SrTiSiO5 [C2/c]; HSE06+D3; magnetic moment: 0.00 μ_B/atom
FGd2HO4TeY2 [I-4m2, no. 119]; DFT-HSE06; magnetic moment: 0.00 μ_B/atom
GeSb2Se4 [R3m, no. 160]; r²SCAN+rVV10; magnetic moment: 0.00 μ_B/atom
TlPbAl3SiO8 [Pc]; DFT-r2SCAN; magnetic moment: 0.00 μ_B/atom
Hf3V [P6_3/mmc, no. 194]; DFT-PBEsol; magnetic moment: 0.30 μ_B/atom
GaSbSe [P2/m, no. 10]; r²SCAN+rVV10; magnetic moment: 0.00 μ_B/atom
Bi3K2Tl [P-3m1, no. 164]; r²SCAN+rVV10; magnetic moment: 0.00 μ_B/atom
CsSb2Zn2 [I4/mmm, no. 139]; DFT-r2SCAN; magnetic moment: 0.00 μ_B/atom
PSi9W5 [I4mm, no. 107]; DFT-r2SCAN; magnetic moment: 0.00 μ_B/atom
Ge5N8Zn2 [Cmc2_1, no. 36]; DFT-r2SCAN; magnetic moment: 0.00 μ_B/atom
BaCuO3Sr [Imm2, no. 44]; r²SCAN+U; magnetic moment: 0.00 μ_B/atom
Al2BaO8Si2 [P2_1/c, no. 14]; DFT-r2SCAN; magnetic moment: 0.00 μ_B/atom